Compound, Symmetry, Case, Method, Remark, Result
ReMoP2, "P6_3/mmc, No. 194", -, r2SCAN meta-GGA, -, "C33 513.4 GPa; C44 194.1 GPa; Hill-averaged Poisson ratio 0.267; speed of sound (longitudinal, polycrystalline) 6.529 km s⁻¹; v_t (polycrystal) 3.681 km s⁻¹; Debye temperature from elastic wave velocities 502.9 K"
MgAlGaHfO6, "R3, No. 146", -, DFT (PBEsol), -, "C33 274.0 GPa; C44 81.54 GPa; Hill-averaged Poisson ratio 0.293; speed of sound (longitudinal, polycrystalline) 6.883 km s⁻¹; v_t (polycrystal) 3.723 km s⁻¹; Debye temperature from elastic wave velocities 572.1 K"
Hf3GeO8, I-42m, -, HSE06 hybrid DFT, -, C33 356.2 GPa; C44 13.79 GPa; Hill-averaged Poisson ratio 0.399
Sc3C2, "P-3m1, No. 164", -, r2SCAN meta-GGA, -, C33 91.85 GPa; C44 13.35 GPa; Hill-averaged Poisson ratio 0.281
Ca2LiGa3Al4, "P-4m2, No. 115", at the lattice parameters of Ca2CuGa3Al4, r2SCAN meta-GGA, -, "C33 146.2 GPa; C44 49.72 GPa; Hill-averaged Poisson ratio 0.224; speed of sound (longitudinal, polycrystalline) 6.084 km s⁻¹; v_t (polycrystal) 3.629 km s⁻¹; Debye temperature from elastic wave velocities 446.6 K"
W2IrCo2Si4, "P3m1, No. 156", -, DFT (PBEsol), -, "C33 343.9 GPa; C44 76.77 GPa; Hill-averaged Poisson ratio 0.333; speed of sound (longitudinal, polycrystalline) 5.678 km s⁻¹; v_t (polycrystal) 2.838 km s⁻¹; Debye temperature from elastic wave velocities 389.1 K"
NaLiNb2Te4, "P-3m1, No. 164", at the lattice parameters of NaLiNb2Se4, DFT (PBEsol), -, "C33 191.9 GPa; C44 96.07 GPa; Hill-averaged Poisson ratio 0.292; speed of sound (longitudinal, polycrystalline) 5.298 km s⁻¹; v_t (polycrystal) 2.870 km s⁻¹; Debye temperature from elastic wave velocities 358.6 K"
1T-platinum disulfide, -, -, BEEF-vdW, doubtful: it relaxed to a cell whose proportions differ from the given one's by over 8%, C33 13.89 GPa; C44 4.65 GPa; Hill-averaged Poisson ratio 0.247